First-principles data

tetragonal AlLaCO in No. 129
functional: HSE06
theoretical band gap: 1.9 eV

hexagonal Mo3CaN6 in No. 193
functional: r²SCAN+rVV10
theoretical band gap: 0.0 eV

hexagonal ordered BaZr0.5Ti0.5S3 in No. 186
functional: HSE06
theoretical band gap: 0.7 eV

trigonal KBC3N3 in No. 162
functional: r2SCAN
theoretical band gap: 5.0 eV